1. Ir in Fm-3m, in biaxial tension in (100), equal strains in the plane, free along its normal: RPBE (remark: past the first instability in r2SCAN) mean in-plane true stress (at 14% biaxial strain) 19.9 GPa
2. SiO2 in P3121, α-quartz structure, in biaxial tension in (0001), equal strains in the plane, free along its normal: RPBE mean in-plane true stress (at 20% biaxial strain) 27.2 GPa, mean in-plane true stress (at 22% biaxial strain) 30.2 GPa, mean in-plane true stress (at 24% biaxial strain) 33.2 GPa, mean in-plane true stress (at 26% biaxial strain) 36.3 GPa, mean in-plane true stress (at 28% biaxial strain) 39.3 GPa, mean in-plane true stress (at 30% biaxial strain) 42.1 GPa
3. AlN in P63mc, wurtzite structure, in biaxial tension in (0001), equal strains in the plane, free along its normal: r2SCAN meta-GGA mean in-plane true stress (at 0.8% biaxial strain) 3.82 GPa, mean in-plane true stress (at 2% biaxial strain) 9.07 GPa, mean in-plane true stress (at 4% biaxial strain) 16.6 GPa, mean in-plane true stress (at 5% biaxial strain) 19.7 GPa, mean in-plane true stress (at 6% biaxial strain) 22.6 GPa, mean in-plane true stress (at 7% biaxial strain) 24.7 GPa